Simulation summary

Pt2Cu5 in C2/m, neutral Cu-site vacancy, 4i site at (0.42, 0, 0.3), Cu-rich conditions
functional: DFT (r2SCAN)
defect formation energy: 1.24 eV

LaPdIn4 in Cmcm, neutral La-site vacancy, μ_La at the La-rich limit
functional: DFT (r2SCAN)
defect formation energy: 2.96 eV

Sc3NiSi3 in C2/m, neutral Si-site vacancy, 4i site at (0.38, 0, 0.92), Si-rich conditions
functional: DFT (r2SCAN)
defect formation energy: 2.63 eV

L21 Ni2TiGa, neutral Ni-site vacancy, μ_Ni at the Ni-rich limit
functional: DFT (r2SCAN)
defect formation energy: 0.74 eV